Calculated properties

r2SCAN gives BaPbAu2Cl4F2 [Cmm2] a V/N of 24 Å3/atom.
r2SCAN gives Be2TcN3 [Cm] a V/N of 9 Å3/atom.
r2SCAN predicts that tetragonal VRh$_{2}$Al$_{2}$ [P4mm, no. 99] has a V/N of 13 Å3/atom.
r2SCAN predicts that monoclinic LaMg$_{8}$Zn [C2/m, no. 12] (spin-restricted) has a V/N of 23 Å3/atom.
r2SCAN predicts that orthorhombic Sr$_{2}$Bi$_{2}$O$_{5}$ [Pnma, no. 62] has a V/N of 19 Å3/atom.
rev-vdW-DF2 gives tetragonal PdIF [I4mm, no. 107] a V/N of 28 Å3/atom.
r2SCAN gives tetragonal HfPt$_{2}$Cu [I4/mmm, no. 139] a V/N of 15 Å3/atom.
r2SCAN predicts that monoclinic Mg$_{2}$H$_{3}$(BH$_{4}$) [C2, no. 5] has a V/N of 12 Å3/atom.
r2SCAN gives monoclinic Gd$_{4}$PdO$_{7}$ [C2/m, no. 12] a V/N of 14 Å3/atom.
r2SCAN+rVV10 gives rhombohedral Ta$_{2}$CCl$_{2}$ [R$\bar{3}$m, no. 166] a V/N of 16 Å3/atom.
r2SCAN+rVV10 gives SrGe3Br6 [Cc] a V/N of 32 Å3/atom.
r2SCAN+rVV10 gives Cs2GeI2Cl4 [I4/mmm] a V/N of 33 Å3/atom.